Computed values

When the (3 1 0) facet of monoclinic iron cobalt germanide (Fe5Co4Ge) (C2/m, no. 12) is calculated with DFT-r2SCAN, the surface formation energy is 2.5 J/m². We ran DFT-r2SCAN on the (1 1 -1) facet of monoclinic lanthanum diarsenide (P21/c, no. 14) and found that its surface formation energy is 0.7 J/m². When the (1 0 3) facet of orthorhombic SrMgIn2 intermetallic (Pnma, no. 62) is calculated with r²SCAN+rVV10, the surface formation energy is 0.8 J/m². When the (1 0 0) facet of tetragonal Gd4SiS3 (I4/mmm, no. 139) is calculated with DFT-r2SCAN, the surface formation energy is 0.7 J/m². When the (1 1 8) facet of tetragonal neodymium gallium antimonide (NdGaSb2) (I-42d, no. 122) is calculated with r²SCAN+rVV10, the surface formation energy is 0.9 J/m². When the (2 0 -5) facet of monoclinic potassium silver telluride (KAg3Te2) (C2/m, no. 12) is calculated with r²SCAN+rVV10 (remark: perhaps lowered by a distortion), the surface formation energy is 0.4 J/m². When the (0 0 1) facet of orthorhombic YFe5Ga7 intermetallic (Imm2, no. 44) is calculated with DFT-r2SCAN, the surface formation energy is 1.3 J/m². When the (1 5 1) facet of orthorhombic HoGeSi (Cmcm, no. 63) is calculated with DFT-r2SCAN, the surface formation energy is 1.0 J/m². When the (1 0 0) facet of triclinic RbH2I3O9 (P1, no. 1) is calculated with r²SCAN+rVV10, the surface formation energy is 0.3 J/m². When the (311) surface of LaYAl4 (F-43m) is calculated with DFT-r2SCAN, the surface formation energy is 1.2 J/m². When the (0001) facet of rhombohedral Mg3Ir2In2 intermetallic (R-3m, no. 166) is calculated with DFT-r2SCAN, the surface formation energy is 1.1 J/m². When the (0 1 0) facet of orthorhombic hafnium copper silicide (Hf2CuSi4) (Cmcm, no. 63) is calculated with DFT-r2SCAN, the surface formation energy is 1.8 J/m². When the (1 0 -4) facet of monoclinic Sc6Se2S (P21/c, no. 14) is calculated with DFT-r2SCAN, the surface formation energy is 1.0 J/m². When the (110) surface of Ge2TeSe (Pm) is calculated with r²SCAN+rVV10, the surface formation energy is 0.3 J/m². We ran DFT-r2SCAN on the (11-22) facet of hexagonal magnesium niobium nitride (MgNb2N3) (P63/mcm, no. 193) and found that its surface formation energy is 2.4 J/m². When the (2 1 0) facet of orthorhombic MnPd2 intermetallic (Pnma, no. 62) is calculated with DFT-r2SCAN, the surface formation energy is 1.5 J/m².